Computed values

According to r2SCAN + one-dimensional multiphonon theory with HSE06 coupling, an O interstitial in monoclinic hafnia (M$_{tot}$ = 1 μ_B at q = -1, M$_{tot}$ = 0 μ_B at q = -2) (remark: one charge is never the lowest (negative U); from an extrapolated curve; such values missed their lab check badly, and real capture can be far faster) has a direct nonradiative multiphonon electron capture cross section at T = 300 K, initial charge state -1 of 1.3e-20 cm².

According to hybrid DFT (HSE06), an O vacancy with added NH near the interface of amorphous HfO2 on amorphous InGa3Zn2O8 (0.7 Å into the amorphous InGa3Zn2O8 from interface 1) (remark: one site in one model; the passivant doesn't stay bonded at the defect) has a net spin magnetic moment in charge state +3 of 1 Bohr magnetons and a maximum Hirshfeld spin moment on a single atom (N), charge state +3 of 0.63 Bohr magnetons.

At the HSE06 ΔSCF on r2SCAN+rVV10 geometries level, a C atom (bonded to 3 H and Si; one of 3 alike) of gaseous aminotrimethylsilane (SiMe3(NH2)) (isolated molecule) shows a C 1s ionization potential (IP, relative to vacuum, aligned to one experimental line) of 289.77 eV and a C 1s BE shift from C with 4 bonded H neighbors in CH$_4$ vapor of -1.07 eV.

According to DFT (r2SCAN), P21/c HfO$_2$ with 12.5% of the cations replaced by Ti (0% biaxial strain relative to the polar phase's (111) plane, lowest-energy orientation for this phase, one Hf$_{28}$Ti$_4$O$_{64}$ SQS cell) (remark: not checked against measurements; the monoclinic phase is strongly distorted) has a theoretical energy gap (counting any defect levels) of 3.49 eV.